Compound & Space group & System & Functional & Remark & Result \\
\hline
ordered GeSe$_{1.5}$S$_{0.5}$ & P1 & - & optB88-vdW & doubtful & hole effective mass (harmonic mean over directions) 3.031 m_e \\
Sn$_{2}$Sb$_{2}$SeTe$_{4}$ & Cm & (010) slab, slab thickness = 6.1 Å & PBEsol & - & electron affinity (EA) 3.7 eV \\
rhombohedral Sb2Te3 & R-3m & I substituting for Te (3-fold site), 1 in 21 & r2SCAN+D3(BJ) & doubtful & substitutional energy 0.0 eV \\
ordered Ge$_{0.5}$Si$_{0.5}$O$_{2}$ & P2/c & (001) slab, slab thickness = 9.3 Å & PBE & - & valence band maximum below the vacuum level 7.4 eV \\
MgZn4S5 & R3m & (11-20) surface, 5.8 Å film & r2SCAN+rVV10 & - & electron affinity (EA) 3.1 eV \\
LiSbTe$_{2}$ & R-3m & (11-20) slab, slab thickness = 8.5 Å & PBE+D3(BJ) & - & valence band maximum below the vacuum level 4.5 eV \\
Pt2AgCu3 & Amm2 & (010) surface, 7.4 Å film & PBEsol & - & electron work function 4.9 eV \\
niobium tin sulfide NbSnS$_{4}$ & P2/m & neutral sulfur self-interstitial (S$_{i}$), supercell size: 24 atoms, reference: pure elements & r2SCAN+D3(BJ)-ATM & - & formation energy 1.1 eV \\